DFT-r2SCAN gives an As interstitial defect (As_{i}) in α-GaN (charge +3) a d_NN(As–N) of 1.79 Å, a radial force constant of the shortest As–N pair of 19.9 eV/Å², an interatomic distance r_As–N (2nd nearest N) of 2.03 Å, a radial As–N force constant k_r (2nd closest neighbouring N atom) of 3.3 eV/Å², a separation between arsenic and its 3rd closest neighbouring nitrogen atom of 2.18 Å and an As–N stretching force constant for the 3rd nearest N atom of 0.4 eV/Å².